| formula | symmetry | system | theory | remark | result |
|---|---|---|---|---|---|
| Mo(OH)Cl3* → MoOCl3* + H* on Mo(110) | - | - | non-spin-polarized r2SCAN+rVV10//rev-vdW-DF2 in VASP | the same calculation in rev-vdW-DF2 missed its lab check; these minima needn't be the lowest | forward barrier height from the neighboring reactant-side minimum to the saddle point 0.339 eV; reverse barrier height measured from the first local minimum past the saddle point 1.823 eV |
| surface step CCHO* + O* → CCO* + OH* on the (10-15) face of ruthenium | - | - | rev-vdW-DF2 | this method missed its lab check | E_a relative to separately adsorbed reactants 2.19 eV |
| intergranular diffusion of Ag along the Σ5 (310)[001] symmetrical tilt boundary in fcc Au | - | - | RPBE | the same calculation in r2SCAN missed its lab check | Q along [001] (formation + migration) 0.55 eV |
| aqueous conversion of [In(C2H3N3)(H2O)5]³⁺ (octahedral, singlet, ligand bound by 1 ring N, protonated at ring N) to [In(C2H3N3)(H2O)6]³⁺ (pentagonal bipyramidal, singlet, ligand bound by 1 ring N, protonated at ring N) | - | balanced by liquid water; ligand, in any protonation state: 1,2,3-triazole | ωB97M-V/SMD//B3LYP-D4 with no outer waters | not checked against measurements | standard Gibbs free energy change at 25 °C 17.2 kJ/mol |
| dinickel silicide (Ni2Si) | Pnma, No. 62 | slip by [010] on (001), interplanar spacing at the slip plane 0.61 Å, lattice parameters b < a < c | DFT (r2SCAN) | not checked against measurements | unstable SFE with both in-plane and out-of-plane relaxation 1642 mJ/m²; fraction of the full slip at which the generalized stacking fault energy peaks, also relaxed laterally 0.5 |
| Rh(CH2CHCH2)2(CH2CCH2)(ads) → Rh(CH2CHCH2)2(ads) + CH2CCH2(ads) on RhSi(011) with Si termination, MnP structure type, axes b < a < c | - | - | RPBE//rev-vdW-DF2 | - | barrier height from the adsorbed reactant to the transition state 0.73 eV |
| non-crystalline In-Zn oxide of metal composition In:Zn = 1:1 | - | In atom (bonded to 5 O; 3.93 Å from the defect) at interstitial H (charge +1; as a hydroxyl; nearest metals Zn at 2.4 Å, Zn at 2.6 Å, In at 2.6 Å, In at 2.8 Å and In at 3.0 Å) | DFT (r2SCAN) | not checked against measurements; a learned potential made the glass; without the cell's charged background, about 0.2 eV higher per unit of positive charge; with the core hole its sign may differ | initial-state contribution to the In 1s binding energy shift from the average over In atoms in the defect-free film 0.14 eV; In 1s BE shift (initial state only, same atom, defective minus pristine) 0.02 eV |
| two-atom system of uncharged Sc and Sr in free space | - | lowest state found, a positive value means Sr is the positive end of the dipole | scalar-relativistic r2SCAN | - | dipole moment μ at an interatomic distance of 1.2 Å 0.11 D; dipole moment μ at an interatomic distance of 1.3 Å 0.13 D; dipole moment μ at an interatomic distance of 1.4 Å 0.21 D; dipole moment μ at an interatomic distance of 1.5 Å 0.34 D; dipole moment μ at an interatomic distance of 1.6 Å 0.56 D; dipole moment μ at an interatomic distance of 1.8 Å 1.26 D |
| fluorinated bixbyite In2O3(111) with 3.4 F/nm² | - | reaction InH* + 2 F* → In vacancy + InHF2(g) at a top In atom (originally bonded to 3 O and 3 F), 1.78 nm² surface cell | RPBE//r2SCAN+rVV10 | not checked against measurements; a state may be metastable | E_des(etch product) 2.65 eV |
| ion-pair production in the gas phase (e + SnClBr3 → SnBr3⁺ + Cl⁻ + e) | - | - | PBE0-D3(BJ)//ωB97X-D3(BJ) | not checked against measurements | reaction threshold energy from thermochemistry at 0 K 8.14 eV |
| an adlayer of Cp on Sc/Si-terminated ScSi(010) (axes c < a < b) | - | 1.6 nm² cell | rev-vdW-DF2 | not checked against measurements; a forced packing, past saturation | average formation energy per adsorbate with respect to CH4 and H2 gases, 5.6 adsorbates/nm² 5.33 eV |
| unimolecular decomposition NbF5(C2H4)⁻ → C2H4 + NbF5⁻ in vacuum | - | - | ωB97M-V//ωB97X-D3(BJ) | not checked against measurements | ΔE of dissociation at 0 K 0.48 eV |